Computed values

With r2SCAN (VASP, on a learned potential's structure, mesh: 2), we obtain for Ga hopping along Si⁰-Si³⁺-O at a Si(110)/SiO2 interface, model A (entry 34: Si-Si 2.42 Å, Si-O-Si 143°) a migration barrier Em of 1.70 eV.

With PET-MAD (a learned potential), we obtain for Se diffusion along Si⁴⁺–O–Si⁴⁺ in a-SiO2 (model B, crossing 16, ∠Si–O–Si = 130°) at strain ε = -2.1% a migration barrier Em of 0.97 eV.